With rev-vdW-DF2, we obtain for the band of the antisymmetric Si-C stretch of CH3 bonded to Si (mixed with the rock of CH3 bonded to Si; one mode per cell) at the reacting site after the step SiMe3(NMe2) → SiMe3* + NMe2* on siloxane-terminated α-quartz SiO$_{2}$(0001) (lateral cell size 1.4 nm²) (remark: not checked against measurements; the product may have lower forms) an infrared intensity (per cell, field normal to the surface) of 0.3 km/mol.